DFT results

Q: What does r2SCAN meta-GGA give for oxygen interstitial (O_i) in a-In-Ga-Zn-O with In:Ga:Zn = 2:1:2 (mean over sites, Fermi level at the conduction band minimum, against ½O2) (remark: a learned potential made the glass; not checked against measurements, and a related check on crystals missed)?
A: The defect formation energy, q = 0 is 0.73 eV and the defect formation energy, q = -2 is -0.43 eV.

Task: estimate the optB88-vdW//rev-vdW-DF2 result for O2 adsorbate on NbSi2(10-12), Si-terminated (remark: the same calculation in rev-vdW-DF2 missed its lab check on binding energies; some starts fell apart, so it may be short-lived).
Answer: ΔG_ads (harmonic approximation, 200 °C, 10 Pa) -1.53 eV, ΔG_ads (harmonic approximation, 300 °C, 10 Pa) -1.29 eV and ΔG_ads (harmonic approximation, 400 °C, 10 Pa) -1.05 eV